Calculated properties

- BeZn4S3Te2 (R3m), under biaxial strain of +1% in the (10-10) plane: PET-OMat-S (machine-learned potential) cell volume per atom 22.9 Å³/atom
- In2Ga3AlSb6 (P3m1): DFT (PBEsol) formation energy per atom -0.07 eV atom⁻¹
- Cs3TaTe2Po2 (Fmm2): r²SCAN+rVV10 electron effective mass 0.88 m₀
- SrRhGa (P4/nmm), under biaxial strain of -1.5% in the (001) plane: HSE06 hybrid DFT min. optical phonon freq. at Γ (imag. as negative) 91.99 cm⁻¹
- CaPd2AsP3 (Imm2), under biaxial strain of +1.2% in the (001) plane: HSE06 hybrid DFT energy difference ΔE with respect to the unstrained lattice 3.116 meV per atom, average in-plane stress (tensile positive) 2.174 GPa
- Hf2GaSb3 (P-4m2), at a pressure of 3 GPa: HSE06 hybrid DFT calculated bandgap 0.00 eV
- CaGeF6 (Fm-3m): r2SCAN meta-GGA formation energy per atom -3.30 eV atom⁻¹
- CuInSiS4 (I-4), -1% biaxial strain in the (001) plane: DFT (PBEsol) energy difference ΔE with respect to the unstrained lattice 0.583 meV per atom, average in-plane stress (tensile positive) -0.445 GPa
- RbMgSbI6 (P312), at 8 GPa: r2SCAN meta-GGA min. optical phonon freq. at Γ (imag. as negative) -41.44 cm⁻¹, average ε_∞ 5.443, direction-averaged n(0) 2.333, birefringence n_∥ − n_⊥ relative to the optic axis -0.094
- ScCuSi (P63/mmc), under biaxial strain of +1.6% in the (0001) plane: DFT-LDA D(E) averaged from about 0.2 eV below to about 0.2 eV above E_F 0.500 states/eV per atom, energy difference ΔE with respect to the unstrained lattice 6.455 meV per atom, average in-plane stress (tensile positive) 4.258 GPa
- Mg4Au4Al3Ga (P-43m): SCAN (remark: doubtful: it includes the strain energy of another functional's geometry) ΔH_mix relative to MgAuGa (F-43m) and MgAuAl (F-43m) -0.911 meV per atom
- CsRbIn2O2 (Cm): DFT (PBEsol) formation energy per atom -1.10 eV atom⁻¹
- Ir6Zn3Al2Ga (Immm), +2.4% shear strain between [001] and [010]: DFT (PBEsol) D(E) averaged from about 0.4 eV below to about 0.4 eV above E_F 0.314 states/eV per atom, energy difference ΔE with respect to the unstrained lattice 3.238 meV per atom, stress in shear 3.217 GPa
- CdPb3S3Se (R3m): HSE06 hybrid DFT calculated bandgap 1.41 eV
- NiCd2Zn3O6 (R3): HSE06 hybrid DFT cell volume per atom 13.2 Å³/atom
- MgCd2HgS4 (I-42m): DFT (PBEsol) (remark: doubtful) average ε_∞ 6.307, direction-averaged n(0) 2.511